Computed values

Task: estimate the rev-vdW-DF2//r2SCAN+rVV10 result for the reaction Cl* + H* → HCl(g) (recombinative desorption) at neighbouring atoms of two dimers in one row (Ge-Cl and Ge-H) on otherwise H-covered Ge(001)-2×1, with one Ga atom as the first atom's partner in its dimer (no H on Ga, 2.56 nm² cell) (remark: not checked against measurements).
Answer: net reaction energy to the desorbed, separated products 1.75 eV

Q: What does r2SCAN+rVV10//rev-vdW-DF2 give for the dissociation of adsorbed BH<sub>3</sub> into BH<sub>2</sub>* and H* on Rh(211) bearing 1.7 hexafluoroacetylacetonate per nm² (1.78 nm² cell, hfac: hexafluoroacetylacetonate) (remark: not checked against measurements; the layer has a lower arrangement that the search missed; the search may have missed a lower arrangement of the layer; the slab's lower magnetic state isn't used)?
A: The ΔE of reaction with adsorbates at infinite separation is -0.40 eV.

Task: estimate the HSE06-D3(BJ)//r2SCAN+rVV10 result for the reaction O-H* + Al2Cl6 → O-Al2Cl5* + HCl (first ligand exchange) on hydroxylated α-Al<sub>2</sub>O<sub>3</sub>(0001) surface bearing 15.3 bridging OH per nm² (1.37 nm² cell) (remark: not checked against measurements; other bonds change too).
Answer: net energy change from isolated reactants to isolated products -2.32 eV, reaction energy from isolated reactants to adsorbed products (before desorption) -3.01 eV and ΔE<sub>des</sub> (gaseous product) 0.69 eV

Task: estimate the RPBE//rev-vdW-DF2 result for the reaction Ru(PF3)* → Ru* + PF3* on Ru(0001) precovered with 5.9 CO per nm² (1.02 nm² cell) (remark: this method puts whole depositions too far uphill; a bond is so stretched that an adsorbate may be little more than its pieces; a ligand is bound by another atom than usual).
Answer: ΔE of reaction with adsorbates at infinite separation -0.49 eV

Q: What does RPBE//rev-vdW-DF2 give for the elementary step *SiBr<sub>2</sub>CH<sub>3</sub> → *SiBrCH<sub>3</sub> + *Br on tetragonal-phase MoSi<sub>2</sub>(110) with mixed Mo/Si termination (remark: not checked against measurements)?
A: The ΔE of reaction with adsorbates at infinite separation is 0.06 eV.

Task: estimate the r2SCAN+rVV10 result for the reaction Zn-O + HCl → Zn-Cl + H-O of one molecule with one Zn-O bond in a-Zn<sub>2</sub>SiO<sub>4</sub> (at one 1.87 Å bond picked as typical, with the attacked Zn bonded to 4 O, and the leaving O to 1 Si and 2 Zn at angles of 111° and 127° to the bond) (remark: this method missed its lab check on reaction energies; a learned potential made the glass; other bonds change too; the search is unsure in glasses with a metal; the molecule falls apart with no barrier; the attacked bond doesn't fully break; includes a lasting rearrangement of the glass).
Answer: Δ<sub>r</sub>E relative to the infinitely separated molecule and glass, negative if exoergic -0.07 eV

Task: estimate the r2SCAN+rVV10//rev-vdW-DF2 result for the reaction of adsorbed Hf(NH<sub>2</sub>)Br<sub>2</sub> to give adsorbed Hf(HBr)(NH)Br on a slab of HfN(100) terminated by Hf/N (remark: this method puts whole depositions too far uphill).
Answer: ΔE of reaction with adsorbates at infinite separation 2.43 eV

Q: What does r2SCAN on r2SCAN+rVV10 geometries give for the reaction Si-N + H2 → Si-H + H-N of one molecule with one Si-N bond in hydrogenated amorphous silicon carbon nitride (SiCN:H) with 21 at.% H (model composition Si<sub>46</sub>N<sub>32</sub>C<sub>26</sub>H<sub>28</sub>) (lowest found in a search over such bonds) (remark: the same calculation in r2SCAN+rVV10 missed its lab check on reaction energies; the glass is a bond-switching model; this glass's gap and easiest reactions may be those of defects)?
A: The Δ<sub>r</sub>E relative to the infinitely separated molecule and glass, negative if exoergic is -0.78 eV.

Task: estimate the rev-vdW-DF2 result for the step H<sub>2</sub>O* + I* → HI* + OH* on the η2-CuAl(001) surface terminated by Al/Cu (setting b < c < a) (remark: not checked against measurements).
Answer: ΔE of reaction with adsorbates at infinite separation 0.85 eV

Q: What does r2SCAN+rVV10//rev-vdW-DF2 give for the reaction SiH3CH3* → SiH2CH3* + H* on Ni/Si-terminated NiSi(111) precovered with 1.7 CH2CHCH2 per nm² (1.16 nm² cell) (remark: not checked against measurements)?
A: The ΔE of reaction with adsorbates at infinite separation is -1.36 eV.

Task: estimate the optB88-vdW//rev-vdW-DF2 result for the dissociation of adsorbed Mo(NH<sub>3</sub>)I<sub>2</sub> into adsorbed Mo(NH<sub>3</sub>)I and I on Mo/N-terminated β-Mo<sub>2</sub>N(001) (remark: this method puts whole depositions too far uphill).
Answer: ΔE of reaction with adsorbates at infinite separation -0.21 eV

Q: What does rev-vdW-DF2//r2SCAN+rVV10 give for the ligand transfer F* + BCl3 → Cl* + BFCl2, which hands Cl to a top Mg atom (originally bonded to 5 F) on MgF<sub>2</sub>(110) facet (1.58 nm² cell) (remark: not checked against measurements; the ligand ends on another atom)?
A: The energy change from the most tightly bound state found to the separated products is 0.74 eV.

Task: estimate the rev-vdW-DF2 result for the elementary step SiCl<sub>2</sub>OCH<sub>3</sub>* → SiClOCH<sub>3</sub>* + Cl* on the Si-terminated ZrSi<sub>2</sub>(021) surface, axes c < a < b (remark: not checked against measurements).
Answer: ΔE of reaction with adsorbates at infinite separation -0.29 eV

Task: estimate the optB88-vdW//rev-vdW-DF2 result for the dissociation step AlH(N(CH<sub>3</sub>)<sub>3</sub>)(ad) → AlH(ad) + N(CH<sub>3</sub>)<sub>3</sub>(ad) on the Al-terminated NiAl(100) slab (remark: this method puts whole depositions too far uphill).
Answer: ΔE of reaction with adsorbates at infinite separation -0.13 eV

Q: What does r2SCAN+rVV10//rev-vdW-DF2 give for the reaction CH3CH2OH* → CH3CHOH* + H* on Mo(110) precovered with 2.7 CH2CHCH2 per nm² (1.12 nm² cell) (remark: not checked against measurements)?
A: The ΔE of reaction with adsorbates at infinite separation is -0.39 eV.

Task: estimate the optB88-vdW//rev-vdW-DF2 result for the reaction Al(CH<sub>3</sub>)<sub>3</sub>F* → Al(CH<sub>3</sub>)<sub>2</sub>F* + CH<sub>3</sub>* on Al-terminated D0₂₃-ZrAl<sub>3</sub>(110) (remark: this method puts whole depositions too far uphill).
Answer: ΔE of reaction with adsorbates at infinite separation -0.41 eV